According to BEEF-vdW, Rh7Al in Fm-3m has a bulk modulus of 225 GPa.